Simulation summary

Task: estimate the LDA result for monoclinic Bi₂Sb₂SeTe₅ (P2/m, No. 10).
Answer: energy of mixing ΔE_mix (reference states: Sb₄SeTe₅ and Bi₄SeTe₅, both in space group P2/m) 3.721 meV per atom and median photon energy of the optical transitions 1.747 eV